DFT results

At the SevenNet-l3i5 (machine-learned potential) level, BaZn4Ge2Si in P4/mmm shows a G_VRH of 17.56 GPa, a Hill-averaged Young's modulus of 47.28 GPa, a C11 of 72.91 GPa, a C12 of 38.09 GPa, a C13 of 42.57 GPa and a C33 of 68.56 GPa.

According to SevenNet-0 (machine-learned potential), LaLu3Se4F4 in Imm2 has a volume of 18.5 Å³ per atom.

At the GGA-PBEsol level, monoclinic Pt8AgAu in P2/m shows a formation energy of 0.00 eV/atom.

According to OFR2, cubic ScZr3N4 in Pm-3m has a volume of 11.8 Å³ per atom.

At the MVS level, monoclinic SrCaO4 in C2 shows a reciprocal of the direction-averaged inverse hole effective mass of 1.571 m_0.

At the GGA-PBEsol level, orthorhombic Be3HgS4 in Cmmm shows a volume of 14.4 Å³ per atom.

At the HSE level, orthorhombic MgCd3Te4 in Pmm2 shows a volume of 34.9 Å³ per atom.

At the DFT-LDA level, trigonal Ca3SrNb2O9 in P-3m1 shows a formation energy of -3.32 eV/atom.

At the PET-OMAD-S+D3(BJ) (machine-learned potential) level, trigonal RbMgSbCl6 in P312 shows a bulk modulus B of 18 GPa.

According to r²SCAN, monoclinic Ag4SrPbO4 in C2 has a reciprocal of the direction-averaged inverse hole effective mass of 1.356 m_0, a G_VRH of 11.55 GPa, a Hill-averaged Young's modulus of 31.79 GPa, a highest zone-center phonon frequency of the computed cell of 492.4 cm⁻¹, a Poisson's ratio (Voigt–Reuss–Hill average) of 0.376 and a longitudinal wave speed cL in a polycrystal of 2.824 km/s.

At the PET-OMAD-S (machine-learned potential) level, monoclinic Hf4Al2SiGe3 in Cm shows a volume of 17.2 Å³ per atom.

According to GGA-PBEsol, rhombohedral Zr3TaC2N2 in R-3m (+3% biaxial strain in the (0001) plane) has a D(E) averaged from about 0.2 eV below to about 0.2 eV above EF of 0.310 states/eV per atom, an elastic strain energy of 32.96 meV/atom and an average in-plane stress (σxx + σyy)/2 (tensile > 0) of 14.49 GPa.